Computed values

- AuHf (Pmma): DFT (LDA) density of electronic states g(E) within roughly 0.4 eV on either side of the Fermi level 0.977 states/eV per atom
- PbGe3 (P-4m2), neutral Ge vacancy (next to 2 Ge and 2 Pb), 32-atom cell: DFT-PBEsol density of electronic states g(E) within roughly 0.4 eV on either side of the Fermi level 0.311 states/eV per atom
- YPtAu2 (I-4m2), neutral Pt-on-Au antisite (site 1 of 2), 36-atom cell: SOGGA density of electronic states g(E) within roughly 0.4 eV on either side of the Fermi level 0.319 states/eV per atom
- Cu3Pt (Pm-3m), Cd incorporated on the Cu sublattice, 1 of 24 replaced: DFT-r2SCAN density of electronic states g(E) within roughly 0.4 eV on either side of the Fermi level 0.396 states/eV per atom